a Ge dangling bond (backed by three O) near the interface of GeO2 on Ge(111) (5.9 Å into the amorphous GeO2 from interface 2, total charge 0, reaction: Ge• + H2 → Ge-H + H) was studied in LC-ωPBE (remark: one path at one site in one model; not checked against measurements), where its ΔE_IS vs. DB⁰ + H2(g) equals 0.01 eV, its ΔE_TS vs. DB⁰ + H2(g) equals 1.03 eV, its relative energy of the final state (zero: separated neutral dangling bond and H2 gas molecule) equals 0.84 eV and its reaction energy at infinite separation of reactants and products equals 0.77 eV.

Within r²SCAN+rVV10//rev-vdW-DF2, SiH3CH2CHCH2(ads) on IrSi(011) (b < a < c setting) with outermost Si layer (remark: the same calculation in rev-vdW-DF2 missed its lab check on binding energies; a pose with a barely broken bond is lower; some starts fell apart, so it may be short-lived) is found to have a harmonic free energy of adsorption at 10 Pa and 200 °C of -0.10 eV, a harmonic free energy of adsorption at 10 Pa and 300 °C of 0.18 eV and a harmonic free energy of adsorption at 10 Pa and 400 °C of 0.46 eV.

the gas-phase ion-pair formation e⁻ + LaEtCl2 → LaEtCl⁺ + Cl⁻ + e⁻ was studied in PBE0-D3(BJ)//ωB97X-D3(BJ) (remark: not checked against measurements), where its E_th (thermochemical, 0 K) equals 7.06 eV.

Within rev-vdW-DF2, the reaction CH2CC* → CHCC* + H* on Al/Ni-terminated NiAl(110) is found to have a breaking C-H bond distance at the TS of 1.65 Å, a magnitude of the imaginary vibrational wavenumber at the saddle point, slab kept rigid of 841 cm^-1, a q_ads(TS), net Bader charge of -1.91 e and a ZPE(TS) − ZPE(reactant state) of -0.16 eV.

Within r²SCAN-D4//ωB97X-D3(BJ), the electron-induced loss of a singly charged hydrogen cation from gas-phase HNCO leaving neutral NCO and 2 free electrons (parent molecule: isocyanic acid) is found to have an E_th (thermochemical, 0 K) of 18.22 eV.

Within HSE06-D3(BJ)//r²SCAN+rVV10 with a ωB97M-V cluster correction, the etch step (*O)3SiF + ClF3(g) → (*O)2SiF2 + *OClF2 (ClF3 breaking the Si-O back bond) on α-cristobalite SiO2(101) surface with a coverage of 4.9 F/nm² (1.63 nm² surface cell) (remark: r2SCAN+rVV10 missed its lab check on barriers; a lower path may exist; other bonds change too) is found to have a reverse barrier of 0.33 eV.

(CH3)3CNH2* on Ir(111) was studied in rev-vdW-DF2, where its shortest N–Ir bond length between adsorbate and surface equals 2.18 Å, its longest C–C bond in the adsorbed species equals 1.54 Å and its C–N bond length in the adsorbate equals 1.51 Å.

Within harmonic transition-state theory on RPBE//rev-vdW-DF2, the reaction MoCl4* → MoCl3* + Cl* on Mo(110) precovered with 10.7 O per nm² (1.12 nm² cell) (remark: it may split as it lands; a ligand has nearly left the adsorbed molecule; the layer has a lower arrangement that the search missed; may be too fast, as any rise to the separated fragments isn't counted) is found to have a base-10 logarithm of the forward reaction rate constant in s⁻¹ at 200 °C of 11.9, a base-10 logarithm of the forward reaction rate constant in s⁻¹ at 300 °C of 12.0 and a base-10 logarithm of the forward reaction rate constant in s⁻¹ at 400 °C of 12.1.

The reaction Mg(C5H5)2(g) + NH2* → NH(MgC5H5)* + C5H6(g) (exchange with a surface group; the two bonds swap partners) at a surface Ga atom on otherwise H-terminated In0.25Ga0.75N(0001) (H coverage of 3/4 monolayer, adjacent Ga-H group, surface supercell of 1.11 nm²) was studied in rev-vdW-DF2//r²SCAN+rVV10 (remark: not checked against measurements; a barrierless path may exist; a higher saddle may lie on the way; one random arrangement of the alloy; the saddle covers only a later part of the step), where its energy barrier measured from an intermediate equals 1.25 eV, its apparent activation energy (TS relative to the separated reactants) equals -0.37 eV, its activation energy of the reverse reaction starting from an intermediate equals 1.09 eV and its overall activation energy, largest rise from any state to a later one, with desorption included equals 1.61 eV.

CHCHCHCC(ads) → CHCHCH(ads) + C2(ads) on mixed-terminated (Ni/Si) NiSi(111) was studied in RPBE//rev-vdW-DF2, where its forward barrier E_a,fwd, referenced to the adsorbed reactant equals 1.61 eV.

Within rev-vdW-DF2//r²SCAN+rVV10, the reaction BuSH → C4H9S* + H* (by C-H scission; BuSH = butanethiol) on Rh (111), bare (0.99 nm² supercell) (remark: r2SCAN+rVV10 missed its lab check on barriers; a lower path may exist; its electronic state is in doubt; r2SCAN+rVV10's magnetism here may be an artefact) is found to have a reaction barrier from the adsorbed state of 0.69 eV and an apparent barrier (transition state vs. separated reactants) of -0.96 eV.

Within r²SCAN+rVV10, Cu_3 on clean GaN(10-10) (not reacted with the substrate) (remark: this method missed its lab check) is found to have an energy of the heaped or upright form less the flat-lying form of 1.10 eV.